Computed values

According to r2SCAN with HSE06 band edges, the point defect Na_Si in beta-silicon nitride (#176) (at the chemical-potential limit giving the lowest formation energy, Δμ(Na) = -0.97 eV, Δμ(Si) = -1.6 eV (elemental references)) (remark: not converged with the cell's size; an unsure finite-size correction; not checked against measurements) has a defect formation energy of the +3 charge state for E_F at the valence band edge of 6.25 eV, a defect formation energy of the -3 charge state for E_F at the valence band edge of 14.22 eV and a defect formation energy at mid-gap of 5.57 eV.
According to r2SCAN with HSE06 band edges + a polaron self-interaction correction, the point defect Li_i in t-zirconium oxide (dopant-favourable growth limit, μ_Li − μ_Li(elemental) = -0.64 eV) (remark: a lower state may be missing; not checked against measurements) has a defect formation energy of the 0 charge state for E_F at the valence band edge of 2.31 eV.
At the r2SCAN with HSE06 band edges level, P on W's site in WO3 (P21/c) (in the growth that favours it most, with chemical potentials relative to the elements of -5.31 eV for P and -5.96 eV for W) (remark: not checked against measurements) shows a defect formation energy of the +3 charge state for E_F at the valence band edge of -0.81 eV, a defect formation energy of the +2 charge state for E_F at the valence band edge of 0.03 eV, a defect formation energy of the +1 charge state for E_F at the valence band edge of 1.71 eV, a defect formation energy of the 0 charge state for E_F at the valence band edge of 3.94 eV, a defect formation energy of the -1 charge state for E_F at the valence band edge of 5.00 eV and a defect formation energy at mid-gap of 3.13 eV.
According to r2SCAN with HSE06 band edges, the point defect C_O in rhombohedral ordered PbZr0.5Ti0.5O3 (#160) (Wyckoff site 9b, coordinated by 1 Zr, 1 Ti and 1 Pb at an average distance of 2.19 Å, growth conditions most favorable for this defect, Δμ_C = -0.09 eV and Δμ_O = -2.49 eV relative to the elemental phases) (remark: an unsure finite-size correction; not checked against measurements) has a defect formation energy of the +6 charge state for E_F at the valence band edge of -8.76 eV and a defect formation energy at mid-gap of 2.88 eV.
According to HSE, the point defect Ta_i in YAG (yttrium aluminum garnet) (μ_i = μ_i(pure element) for every species) (remark: a lower state may be missing; an unsure finite-size correction; a hybrid suits this metal reservoir poorly; not checked against measurements) has a defect formation energy of the +5 charge state for E_F at the valence band edge of -11.62 eV.
According to HSE, the point defect As_i in normal spinel magnesium aluminum oxide (μ_i = μ_i(pure element) for every species) (remark: a lower state may be missing; the guest may have taken a host atom's site; not checked against measurements) has a defect formation energy of the -3 charge state for E_F at the valence band edge of 25.35 eV.
According to r2SCAN with HSE06 band edges, the point defect Be_In in rhombohedral indium gallium zinc oxide (#160) (at the chemical-potential limit giving the lowest formation energy, Δμ(Be) = -4.85 eV, Δμ(In) = -2.98 eV (elemental references)) (remark: not checked against measurements) has a defect formation energy of the +3 charge state for E_F at the valence band edge of 1.86 eV, a defect formation energy of the +2 charge state for E_F at the valence band edge of 2.04 eV, a defect formation energy of the +1 charge state for E_F at the valence band edge of 2.92 eV, a defect formation energy of the -1 charge state for E_F at the valence band edge of 4.70 eV and a defect formation energy at mid-gap of 3.19 eV.
At the r2SCAN+rVV10 with HSE06 band edges level, the point defect Sb_Cd in wurtzite cadmium(II) sulfide (#186) (at the chemical-potential limit giving the lowest formation energy, Δμ(Sb) = 0 eV, Δμ(Cd) = -1.04 eV (elemental references)) (remark: not checked against measurements) shows a defect formation energy of the +2 charge state for E_F at the valence band edge of -0.63 eV, a defect formation energy of the +1 charge state for E_F at the valence band edge of -0.23 eV and a defect formation energy at mid-gap of 0.88 eV.
At the r2SCAN with HSE06 band edges + a hydrogenic model with r2SCAN's band mass level, the point defect Zn_i in alpha-gallia (#167) (dopant-favourable growth limit, μ_Zn − μ_Zn(elemental) = -0.41 eV) (remark: a lower state may be missing; not checked against measurements) shows a defect formation energy of the +1 charge state for E_F at the valence band edge of 0.97 eV and a defect formation energy of the 0 charge state for E_F at the valence band edge of 5.59 eV.
According to r2SCAN with HSE06 band edges, the point defect In_Zn in B4 zinc(II) oxide (at the chemical-potential limit giving the lowest formation energy, Δμ(In) = -0.02 eV, Δμ(Zn) = -0.21 eV (elemental references)) (remark: not checked against measurements) has a defect formation energy of the +1 charge state for E_F at the valence band edge of -2.00 eV and a defect formation energy at mid-gap of -0.73 eV.
According to r2SCAN with HSE06 band edges, the point defect O_i in monoclinic ordered In0.125Al0.875N (#8) (ordered alloy, at μ_O = -3.47 eV with the elemental reference set to zero) (remark: a lower state may be missing; not checked against measurements) has a defect formation energy of the +2 charge state for E_F at the valence band edge of 3.32 eV, a defect formation energy of the +1 charge state for E_F at the valence band edge of 2.87 eV, a defect formation energy of the 0 charge state for E_F at the valence band edge of 4.23 eV, a defect formation energy of the -1 charge state for E_F at the valence band edge of 7.86 eV, a defect formation energy of the -2 charge state for E_F at the valence band edge of 10.10 eV and a defect formation energy at mid-gap of 4.23 eV.
At the r2SCAN with HSE06 band edges + a hydrogenic model with r2SCAN's band mass level, the point defect Al_i in bixbyite indium sesquioxide (dopant-favourable growth limit, μ_Al − μ_Al(elemental) = -3.66 eV) (remark: a lower state may be missing; not checked against measurements) shows a defect formation energy of the +2 charge state for E_F at the valence band edge of -2.56 eV, a defect formation energy of the +1 charge state for E_F at the valence band edge of -0.06 eV and a defect formation energy of the 0 charge state for E_F at the valence band edge of 2.52 eV.
According to r2SCAN with HSE06 band edges, interstitial As in Al7BN8 (Cm) (an ordered alloy, in the growth that favours it most, with chemical potentials relative to the elements of 0 eV for As) (remark: a lower state may be missing; an unsure finite-size correction; not checked against measurements) has a defect formation energy of the +3 charge state for E_F at the valence band edge of -1.46 eV.
According to r2SCAN with HSE06 band edges, the point defect Co_Al in monoclinic ordered Sc0.125Al0.875N (#8) (ordered alloy, Wyckoff position 2a, neighbors: 4 N, mean distance 1.91 Å, optimal growth conditions for incorporation on this site, element-referenced chemical potentials Co: 0 eV, Al: -2.23 eV) (remark: the host itself is unstable; the chemical potentials are unsure; an unsure finite-size correction; not checked against measurements) has a defect formation energy of the -3 charge state for E_F at the valence band edge of 15.36 eV.
According to HSE, the point defect Pd_Y in bixbyite yttrium(III) oxide (8a site, 6-fold coordinated by O, average neighbour distance 2.28 Å, with elemental reservoirs) (remark: a hybrid suits this metal reservoir poorly; not checked against measurements) has a defect formation energy of the -3 charge state for E_F at the valence band edge of 19.84 eV.
At the r2SCAN with HSE06 band edges level, the point defect Zn_Zr in triclinic ordered Hf0.5Zr0.5O2 (#2) (ordered phase of the alloy, optimal growth conditions for incorporation, chemical potentials of -2.18 eV (Zn) and -9.04 eV (Zr) relative to their elemental references) (remark: not checked against measurements) shows a defect formation energy of the 0 charge state for E_F at the valence band edge of 3.73 eV, a defect formation energy of the -2 charge state for E_F at the valence band edge of 6.18 eV and a defect formation energy at mid-gap of 0.80 eV.
According to r2SCAN+rVV10 with HSE06 band edges, the point defect Cd_Ge in α-germanium monotelluride (#160) (at the chemical-potential limit giving the lowest formation energy, Δμ(Cd) = -0.95 eV, Δμ(Ge) = 0 eV (elemental references)) (remark: not checked against measurements) has a defect formation energy of the 0 charge state for E_F at the valence band edge of 0.35 eV and a defect formation energy at mid-gap of 0.35 eV.
At the HSE level, the point defect Ta_i in alpha-aluminium oxide (#167) (μ_i = μ_i(pure element) for every species) (remark: a lower state may be missing; the guest may have taken a host atom's site; an unsure finite-size correction; a hybrid suits this metal reservoir poorly; not checked against measurements) shows a defect formation energy of the +5 charge state for E_F at the valence band edge of -11.23 eV.
According to r2SCAN with HSE06 band edges, the point defect Ru_Ti in anatase (titania) (at the chemical-potential limit giving the lowest formation energy, Δμ(Ru) = 0 eV, Δμ(Ti) = -6.41 eV (elemental references)) (remark: not checked against measurements) has a defect formation energy of the +4 charge state for E_F at the valence band edge of -4.13 eV, a defect formation energy of the +3 charge state for E_F at the valence band edge of -3.46 eV, a defect formation energy of the +2 charge state for E_F at the valence band edge of -2.48 eV, a defect formation energy of the +1 charge state for E_F at the valence band edge of -1.39 eV, a defect formation energy of the 0 charge state for E_F at the valence band edge of 1.06 eV and a defect formation energy of the -1 charge state for E_F at the valence band edge of 4.06 eV.
According to r2SCAN with HSE06 band edges, the point defect Cr_i in CuAu-I Ga0.5Al0.5As (ordered alloy, at the chemical-potential limit that minimizes the defect formation energy, μ_Cr = -0.07 eV referenced to the element) (remark: a lower state may be missing; not checked against measurements) has a defect formation energy of the +2 charge state for E_F at the valence band edge of 1.00 eV, a defect formation energy of the +1 charge state for E_F at the valence band edge of 0.97 eV, a defect formation energy of the 0 charge state for E_F at the valence band edge of 2.79 eV and a defect formation energy at mid-gap of 1.90 eV.
According to r2SCAN+rVV10 with HSE06 band edges, interstitial Ti in rhombohedral Sb2Te3 (R-3m) (in the growth that favours it most, with chemical potentials relative to the elements of -2.06 eV for Ti) (remark: an unsure finite-size correction; a lower state may be missing; not checked against measurements) has a defect formation energy of the +4 charge state for E_F at the valence band edge of 1.62 eV, a defect formation energy of the +3 charge state for E_F at the valence band edge of 1.45 eV, a defect formation energy of the +2 charge state for E_F at the valence band edge of 1.55 eV, a defect formation energy of the +1 charge state for E_F at the valence band edge of 1.97 eV and a defect formation energy at mid-gap of 1.98 eV.
At the r2SCAN with HSE06 band edges level, the point defect Y_Ga in wurtzite gallium(III) nitride (at the chemical-potential limit giving the lowest formation energy, Δμ(Y) = -2.62 eV, Δμ(Ga) = 0 eV (elemental references)) (remark: not checked against measurements) shows a defect formation energy of the 0 charge state for E_F at the valence band edge of 1.69 eV and a defect formation energy at mid-gap of 1.69 eV.
According to HSE, Pb on W's site in 2H-WS2 (P63/mmc) (with the pure elements as reservoirs) (remark: a lower state may be missing; a hybrid suits this metal reservoir poorly; not checked against measurements) has a defect formation energy of the 0 charge state for E_F at the valence band edge of 7.35 eV.
At the r2SCAN with HSE06 band edges level, the point defect Ni_Si in sinoite (disilicon dinitride oxide) (at the chemical-potential limit giving the lowest formation energy, Δμ(Ni) = -0.02 eV, Δμ(Si) = -1.69 eV (elemental references)) (remark: an unsure finite-size correction; not checked against measurements) shows a defect formation energy of the -3 charge state for E_F at the valence band edge of 17.39 eV.